Simulation summary

[G₀W₀@HSE06] orthorhombic Rb2TlBi2F10 [Pmmm, orthorhombic], start: HSE06: minimum direct G0W0 band gap (HSE06 starting point) = 5.51 eV, difference between the lowest direct and fundamental band gaps (E_dir − Eg) from G₀W₀ on top of HSE06 = 0.31 eV
[HSE06+D3] rhombohedral (C2N2)(Cl2) [R-3m, rhombohedral]: calculated E_gap = 4.75 eV